| Crystal | Case | Method | Remark | Fermi contact term of the ⁶⁹Ga nucleus [MHz] | ⁶⁹Ga principal hyperfine coupling (smallest in magnitude) [MHz] | Principal ⁶⁹Ga hyperfine coupling constant of intermediate magnitude [MHz] | Largest-magnitude principal value of the ⁶⁹Ga hyperfine tensor [MHz] |
|---|---|---|---|---|---|---|---|
| InGaZnO₄ in the amorphous state | Ga atom (neighbours O at 1.90, 1.91 and 2.01 Å; nearest metal Ga at 2.71 Å; 3.34 Å from the defect) with the most spin in its sphere at an O vacancy (charge +1; the missing O was bonded to 2 Ga and 1 Zn; nearest metals Ga at 1.1 Å, Zn at 2.1 Å, Ga at 2.8 Å, Ga at 3.0 Å and Ga at 3.2 Å) | HSE06 on r2SCAN geometries | not checked against measurements; a learned potential made the glass; this method's Ga and In couplings were 30 to 70% too small in two measured radicals; the isotropic part lacks core polarization; this form is never the stable one in HSE06 | 4657 | 4577 | 4580 | 4814 |